First-principles data

beta-Ga2O3 (C2/m), Ti on Ga's site, charge 0, spin 1/2, on the Ga site with 6 O at a mean 2.00 Å, about Cs symmetry, nucleus: Ga with 4 O at 1.83 to 1.87 Å, 3.32 Å from the atom with the most spin; hybrid DFT (HSE06) (remark: the isotropic part lacks core polarization); ⁶⁹Ga A-tensor eigenvalue of least magnitude: 3.65 MHz; gallium-69 hyperfine parameter along the principal axis of second-strongest coupling: 3.78 MHz; ⁶⁹Ga principal hyperfine coupling constant (largest in magnitude): 5.46 MHz
In-Zn-O in the amorphous phase (In:Zn at. ratio 1:5), Zn atom (with a share of the trapped electrons; neighbours O at 1.95, 1.95 and 2.03 Å; nearest metal Zn at 2.69 Å; 2.57 Å from the defect) at interstitial H (charge -1; as a hydroxyl; nearest metals Zn at 2.4 Å, Zn at 2.6 Å, Zn at 2.7 Å, Zn at 2.9 Å and Zn at 3.0 Å); LAK on r2SCAN geometries (remark: such values missed their lab check; a learned potential made the glass; it may ionize in a larger cell; metals trap two of the electrons, and in HSE06 such forms are almost never as stable as charge +1); QCC C_Q for Zn-67: 22.9 MHz; asymmetry parameter of the nuclear quadrupole interaction: 0.79